First-principles data

When Ru(CH2CHCHCH2)(PhEt) adsorbed on Ru(0001) precovered with 7.5 O per nm² (1.59 nm² cell, PhEt: ethylbenzene) is calculated with r2SCAN+rVV10//rev-vdW-DF2 (remark: the same calculation in rev-vdW-DF2 missed its lab check on clean surfaces; an adsorbate's ring lies on the surface, and has nearly left its metal; an adsorbed state may be short-lived), the adsorption energy (negative if bound) is -2.85 eV.
We ran r2SCAN+rVV10//rev-vdW-DF2 on Si₃H₈ adsorbed on (112)-oriented, Si-terminated tetragonal WSi₂ after prior adsorption of 14.5 F atoms/nm² (1.24 nm² cell) (remark: the same calculation in rev-vdW-DF2 missed its lab check on clean surfaces; the surface itself rearranges; the layer rearranges into a lower form than its reference; the layer has a lower arrangement that the search missed; may include a further rebuilding of the surface) and found that its adsorption energy (negative if bound) is -0.41 eV and its change in adsorption energy from the clean surface (positive if weaker) is 0.11 eV.
We ran optB88-vdW//rev-vdW-DF2 on the SiH₂Cl₂/NiSi(111) adsorption system (Ni/Si-terminated, 2.6 PF₃/nm² preadsorbed) (1.16 nm² cell) (remark: the same calculation in rev-vdW-DF2 missed its lab check on clean surfaces) and found that its adsorption energy (negative if bound) is -0.49 eV and its change in adsorption energy from the clean surface (positive if weaker) is 0.00 eV.
We ran r2SCAN+rVV10//rev-vdW-DF2 on CH3CH2I adsorbed on Mo(110) precovered with 4.5 N(CH3)2 per nm² (1.12 nm² cell) (remark: the same calculation in rev-vdW-DF2 missed its lab check on clean surfaces; the program warned about an electronic state; the layer rearranges into a higher form than its reference, and a lower one may exist) and found that its adsorption energy (negative if bound) is -0.71 eV and its change in adsorption energy from the clean surface (positive if weaker) is 0.84 eV.